We ran PBEsol+D3 on Cs3SeO4H (P-43m) (remark: without LO-TO splitting) and found that its highest Γ-point phonon frequency is 735 cm^-1. When B7P4Sb3 (R3m) is calculated with PET-OMAD-S (machine-learned potential), the incompressibility is 132 GPa. We ran SCAN on AuAg2 (No. 139) and found that its calculated E_gap is 0.00 eV. When Sr2TaNbF14 (Pm) is calculated with r2SCANh, the calculated minimum direct band gap is 6.546 eV. When ScInCu2O4 (No. 10) is calculated with DFT-r2SCAN (remark: without LO-TO splitting), the highest Γ-point phonon frequency is 681 cm^-1. We ran B3LYP on Cd4BeTe5 (No. 82) (under 2 GPa pressure) and found that its calculated minimum direct band gap is 2.329 eV. We ran DFT-HSE06 on SnSi7 (No. 8) (biaxially strained by +0.8% in the (001) plane) and found that its calculated minimum direct band gap is 1.067 eV, its strain energy Es is 1.562 meV per atom and its avg. in-plane stress (+ = tension) is 1.430 GPa. When BaCsF3 (No. 161) (cell parameters taken from FrBaF3) is calculated with PET-MAD-S 1.6 (machine-learned potential) (remark: without LO-TO splitting), the highest Γ-point phonon frequency is 359 cm^-1. When K2SnH6 (P-3m1) is calculated with MACE-MPA-0 (machine-learned potential) (remark: without LO-TO splitting), the highest Γ-point phonon frequency is 1476 cm^-1. When Ag2Pt3Ba (No. 191) is calculated with MACE-MPA-0 (machine-learned potential) (remark: without LO-TO splitting), the highest Γ-point phonon frequency is 180 cm^-1. When NiCo3Fe8 (No. 12) is calculated with DFT-r2SCAN, the enthalpy of formation is -0.14 eV atom⁻¹. When ZnCuNiSr (No. 160) is calculated with BLYP, the density of electronic states g(E) within roughly 0.2 eV on either side of the Fermi level is 0.526 states/eV per atom and the mean magnitude of the group velocity on the Fermi surface is 5.101 10⁵ m/s. We ran WC on YAgS2 (C2/m) and found that its hole eff. mass (directional harmonic avg.) is 0.421 mₑ. When PtNa2Se2 (No. 36) (+1.2% uniaxial deformation along [010]) is calculated with DFT-HSE06, the longest Pt–neighbour distance in the first coordination sphere is 2.472 Å and the mean ε_trans is -0.374 %. We ran PET-OMat-S (machine-learned potential) on PdV2 (No. 129) (under 6 GPa pressure) and found that its cell volume per atom is 13.6 Å3/atom. We ran DFT-PBEsol on Pb2SnS2Te (P3m1) (remark: doubtful: the gap is so narrow that the bands may be crossed or inverted) and found that its calculated minimum direct band gap is 0.122 eV.